{"compound": "ZnCd4Se4S", "space_group": "I-4", "method": "PET-MAD-S 1.6 (machine-learned potential)", "elastic constant C44 [GPa]": 25.97, "highest zone-centre vibration of the computed cell [cm⁻¹]": 267.3, "energy of mixing from ZnCd4Se5 and ZnCd4S5 in the I-4 structure [meV/atom]": 2.031, "Poisson's ratio (Hill average)": 0.349, "longitudinal speed of sound in a polycrystal [km/s]": 3.789, "transverse speed of sound in a polycrystal [km/s]": 1.826}
{"compound": "MgSeO4", "space_group": "I-4", "method": "MACE-MPA-0 (machine-learned potential)", "elastic constant C44 [GPa]": 6.66, "Poisson's ratio (Hill average)": 0.262, "longitudinal speed of sound in a polycrystal [km/s]": 3.246, "transverse speed of sound in a polycrystal [km/s]": 1.843, "elastic Debye temperature [K]": 226.2}
{"compound": "Sc2NbSi2", "space_group": "P4/mbm", "method": "SevenNet-l3i5 (machine-learned potential)", "elastic constant C44 [GPa]": 63.02, "Poisson's ratio (Hill average)": 0.294, "longitudinal speed of sound in a polycrystal [km/s]": 6.855, "transverse speed of sound in a polycrystal [km/s]": 3.703, "elastic Debye temperature [K]": 467.2}
{"compound": "FeIr2Ni", "space_group": "I-4m2", "method": "SevenNet-l3i5 (machine-learned potential)", "elastic constant C44 [GPa]": 132.7, "Poisson's ratio (Hill average)": 0.376, "longitudinal speed of sound in a polycrystal [km/s]": 5.045, "transverse speed of sound in a polycrystal [km/s]": 2.249, "elastic Debye temperature [K]": 323.8}